formula & space group & system & method & result \\
\hline
Y$_2$CS & R$\bar{3}$m & (10$\bar{1}$4) facet & r2SCAN meta-GGA & ionisation energy 3.67 eV \\
Pb$_2$ThS$_4$ & I$\bar{4}$2d & (101) facet & r2SCAN meta-GGA & specific surface energy 0.33 J/m^2 \\
Be$_2$SiP$_2$S & I$\bar{4}$m2 & - & r2SCAN meta-GGA & mean atomic volume 16.0 A^3/atom \\
Mo$_3$Te$_2$Se$_4$ & C2/c & - & r2SCAN+rVV10 & mean atomic volume 22.5 A^3/atom \\